First-principles data

transition-state theory on r2SCAN+rVV10 (no better than guessing on published processes) predicts that the initial uptake of bis(cyclopentadienyl)ruthenium with no inhibitor on bare Ru(0001) versus 4H-SiC(0001), with one H on each top Si atom (precursor at 10 Pa) (remark: this method missed its lab check on sticking probabilities; first steps on ideal surfaces, not a film's selectivity; this approach missed its lab check on selectivity; uptake on H-terminated SiC may be too high; uptake on Ru(0001) may be too high) has a log10 of the uptake rate on Ru(0001) over that on H-terminated SiC (150 °C) of 36.0, a log10 of the uptake rate on Ru(0001) over that on H-terminated SiC (250 °C) of 29.8 and a log10 of the uptake rate on Ru(0001) over that on H-terminated SiC (350 °C) of 25.5.